PET-OMat-S (machine-learned potential) predicts that Pb2MoWO8 (I-4, #82) has a volume of 15.6 Å³/atom.
GGA-PBE predicts that the (110) HfSnS4 surface (Imma, #74) (5.1 Å film) (remark: doubtful: it includes the strain energy of another functional's geometry) has a surface energy of 0.33 J/m2.
GGA-PBE predicts that the (11-20) surface of PtSb2 (P-3m1) (5.9 Å film) (remark: doubtful: it includes the strain energy of another functional's geometry) has a surface energy of 0.80 J/m2.
GGA-PBE predicts that a (11-20) slab of Ca2NCl (calcium nitride chloride) (P-3m1, #164) (3.6 Å film) has a mean distance to the nearest neighbour of 2.328 Å, a distance between the film's outermost nuclei of 2.913 Å and a shortest distance between two atoms of 2.200 Å.
RPBE gives 4H-zinc(II) sulfide a calculated widest gap near the Fermi level of 2.237 eV and a calculated gap between filled and empty levels of 2.237 eV. Measurements on it find a band gap of 3.85 eV (4H).
SevenNet-0 (machine-learned potential) gives the (100) RuNi surface (C2/m, #12) (8.3 Å film) a surface energy of 2.17 J/m2.
r²SCAN gives the (11-20) TaWC surface (P3m1, #156) (6.1 Å film) a work function of 3.97 eV.
PET-OMAD-S (machine-learned potential) gives SnGeSeTe (R3m, #160) an elastic constant C44 of 32.52 GPa and a Poisson's ratio (Hill average) of 0.248.